Computed values

| crystal | case | theory | remark | C 1s core-electron binding energy (CEBE) from the adsorbate-free substrate's vacuum level on a scale anchored to one measured line [eV] |
|---|---|---|---|---|
| amorphous SiO2 with 4.1 OH per nm² | C atom (in C2H5Al; bonded to 2 H, C and Al) of the adsorbed product of the step O-H* + O-AlEt2* → (O)2AlEt* + C2H6 (earlier: AlEt3 monomer binds at O-H and loses Et as C2H6), coverage 0.69 per nm² | PBEsol ΔSCF on r²SCAN+rVV10 geometries | its lab check passed, but had no case like this; one small patch, and a learned potential made the glass; the surface is metastable, as it has a lower form; the product may have lower forms | 290.20 |